| Formula | Symmetry | System | Functional | Remark | Result |
|---|---|---|---|---|---|
| cubic BaPt$_2$ (111) surface | Fd-3m | - | r²SCAN | - | ΔE$_{ads}$ of undissociated N$_2$ at the r²SCAN level -1.26 eV |
| monoclinic MgZn$_2$Te$_3$ | Cc | - | r2SCAN with spin-orbit coupling | - | r2SCAN spin splitting at the valence band maximum 0.000 meV; r2SCAN k-linear spin-splitting coefficient at the VBM 0.01 eV Å; Rashba character of the spin texture around the valence band maximum in r²SCAN 0.00 %; r²SCAN spin-splitting energy ΔE at the CBM 0.000 meV; r2SCAN k-linear spin-splitting coefficient at the CBM 0.03 eV Å |
| cubic CaAuBi | - | - | HSE06 with spin-orbit coupling | - | calculated band gap E$_g$ 0.00 eV |
| LiRhPb2 | Cmcm | - | r²SCAN | - | magnetization M 0.00 μB/atom |
| ThPdSi | P63mc | - | r²SCAN | - | magnetization M 0.00 μB/atom |
| monoclinic Sc$_2$GeO$_5$ | C2/c | - | r2SCAN+rVV10 | - | incompressibility 157 GPa |
| Na6ScNb3Si6O24 | P1 | - | r²SCAN | - | ρ$_{calc}$ 3.28 g/cm^3; E$_{compound}$ − E$_{competing}$ phases 35 meV/atom; atomization energy per atom 6.00 eV per atom |
| LaMg8Al4 | I4/mmm | (111) surface | r²SCAN | - | surface energy σ 0.81 J/m² |
| orthorhombic SrTi$_2$O$_5$ | Cmcm | Na$_{Sr}$ defect | the study of a defect in HSE06 (with r2SCAN's lattice and size correction) | - | depth of the defect donor level from the conduction band edge (HSE06 hybrid functional) 2.53 eV; defect acceptor charge transition level (CTL) relative to E$_V$ from the HSE06 hybrid functional 1.42 eV; HSE06 ionization energy of the deepest defect level, measured from the nearer band edge 1.42 eV |
| monoclinic CsYI$_4$ (130) surface | C2/c | - | r2SCAN+rVV10 | perhaps lowered by a distortion | surface energy σ 0.09 J/m² |
| monoclinic ZrMo$_2$O$_8$ | C2/c | - | r²SCAN | - | magnetization M 0.00 μB/atom |
| hexagonal MgTi$_{35}$ | P-6m2 | - | r²SCAN | - | ρ$_{calc}$ 4.51 g/cm^3; E$_{compound}$ − E$_{competing}$ phases 37 meV/atom; atomization energy per atom 4.57 eV per atom; DOS at the Fermi level 0.82 per eV per atom |